Simulation summary

| Compound | Symmetry | Case | Theory | Remark | Result |
|---|---|---|---|---|---|
| Li3Cl2At | Imm2, #44 | +2.4% biaxial strain in the (001) plane | r2SCAN meta-GGA | - | lattice parameter a 4.325 Å; unit cell dimension b 12.95 Å; c lattice constant 5.344 Å; density 3.348 g/cm3; mean nearest-neighbour distance 2.457 Å; shortest Li nearest-neighbour distance 2.365 Å |
| Nb3W2Mo | P2/m | - | HSE06 hybrid DFT | - | volume 16.6 Å³/atom |
| ordered Mg0.25Hg0.5Zn0.25Te0.75S0.25 | Cm, #8 | - | DFT (PBEsol) | - | speed of sound (shear waves, polycrystal) 1.583 km/s; Debye temperature from elastic constants 170.9 K |
| TaZr3C2N2 | P-6m2 | - | HSE06 hybrid DFT | - | near-Fermi-level density of states (DOS, window half-width ≈ 0.2 eV) 0.312 states/eV per atom |
| YAlF6 | Fm-3m, #225 | +3% biaxial strain in the (001) plane | mBEEF | - | total energy per atom referenced to zero strain 20.74 meV atom⁻¹; average of the two in-plane principal stresses (tension taken as positive) 6.850 GPa |
| ordered Cd0.2Hg0.2Zn0.6S | R3m, #160 | - | DFT (PBEsol) | - | electron effective mass 0.12 mₑ |
| BaMgO2 | P3121, #152 | - | MACE-MPA-0+D3(BJ) (machine-learned potential) | - | volume 17.1 Å³/atom |
| Mg6La4CuAg | Fmm2, #42 | - | AM05 | - | volume 25.6 Å³/atom |
| ordered Sr0.5Ca0.5Fe2Ge2 | Cmmm, #65 | - | DFT (PBEsol) | without LO-TO splitting | highest Γ-point phonon frequency 296 1/cm |
| WAlS4 | Cmmm, #65 | +5.4% shear strain between [100] and [001] | DFT (PBEsol) | - | lowest zone-centre optic mode frequency (negative when imaginary) -136.9 1/cm |
| Ni3AuSn2 | P-3m1, #164 | - | DFT (PBEsol) | - | volume 14.6 Å³/atom |
| Cs5AuS2Se | P4/mmm | - | HSE06 hybrid DFT | - | electron effective mass 0.44 mₑ |